First-principles data

MS-B86bl predicts that CdSbO2F in P2_1/m (-2% uniaxial strain along [010]) has a calculated band-gap energy of 2.3 eV.
DFT-PBEsol gives FeIn2SnO6 in R-3 (no spin) a calculated band-gap energy of 0.0 eV.
PBEsol+DMFT gives Ti2TaMoCo12 in Fmm2 (at 2.5 GPa) a calculated band-gap energy of 0.0 eV.
DFT-HSE06 predicts that Ge2Sb2Se5 in P-3m1 has a calculated band-gap energy of 0.0 eV.
revM11 gives Cu2HgSiSeS2Te in Cm (+3% uniaxial strain along [001]) a calculated band-gap energy of 5.7 eV.
HSE03 gives Zr3Se5Te in R3 (-1.5% biaxial strain in the (0001) plane) a calculated band-gap energy of 0.4 eV.
PBE0 gives C20H18 in C2 (at 1.5 GPa) a calculated band-gap energy of 4.4 eV.
DFT-HSE06 predicts that Nb4AgCu3O12 in P1 (at 7.5 GPa) has a calculated band-gap energy of 2.0 eV.
DFT (LDA) predicts that Zr2TiSe3Te2S in Cm (on the lattice of HfZr2Se3Te2S) has a calculated band-gap energy of 0.0 eV.
HSE06+D3 predicts that C4H9NO4S in Pc has a calculated band-gap energy of 5.5 eV.
DD-RSH-CAM gives CuCsF6 in R-3 (+0.5% biaxial strain in the (10-10) plane) a calculated band-gap energy of 6.1 eV.
DFT-HSE06 gives Ni4ScAs2 in P4_2/mnm a calculated band-gap energy of 0.0 eV.
GLLB-SC gives orthorhombic NaBF4 (-1.2% uniaxial strain along [001]) a calculated band-gap energy of 14.5 eV.
DFT-HSE06 predicts that HfCu2Tl2Se4 in C2/m has a calculated band-gap energy of 1.0 eV.
mBJ gives AgRaSF in P4/nmm a calculated band-gap energy of 2.5 eV.
DFT-r2SCAN gives TlZnN3O6 in R3 (on the lattice of CdTlN3O6) a calculated band-gap energy of 2.5 eV.
DD-r2SCANH+SOC gives BiGaPt2Zr2 in I-42d (+1% biaxial strain in the (110) plane) a calculated band-gap energy of 1.1 eV.
TPSSh predicts that MnMgSe2 in P-4m2 has a calculated band-gap energy of 2.1 eV.
DFT-HSE06 gives Ti3Ta4 in P6/mmm a calculated band-gap energy of 0.0 eV.
DFT-PBEsol predicts that NbZrF6 in Fm-3m (on the lattice of TiNbF6) (remark: doubtful: a missing or small moment may come from starting with too little spin, or none) has a calculated band-gap energy of 0.0 eV.
DFT-PBEsol predicts that GaPbInF6 in P312 (on the lattice of InCdGaF6) has a calculated band-gap energy of 2.7 eV.
MGGAC predicts that RhIr3La2Ge4 in P-4m2 (at 20 GPa) has a calculated band-gap energy of 0.0 eV.
DFT-PBEsol gives CoIr2 in C2/m a calculated band-gap energy of 0.0 eV.
GW (G₀W₀@PBE) predicts that AlBN2 in P3m1 (-0.75% biaxial strain in the (0001) plane) has a calculated band-gap energy of 5.5 eV.